{"formula": "α-cristobalite SiO2(101) with a single-silanol density of 4.9 nm⁻²", "case": "band of the C-H stretch of CH bonded to two C and Hf (4 modes per cell) at the reacting site after the step O-H* + Hf(MeCp)2Me(OMe) → O-Hf(MeCp)Me(OMe)* + MeCpH, cell area 1.6 nm²", "xc": "r2SCAN+rVV10", "remark": "such values missed their lab check in r2SCAN+rVV10; the product may have lower forms", "lowest harmonic frequency in the band [cm-1]": 3194, "highest harmonic normal-mode frequency within the band [cm-1]": 3222}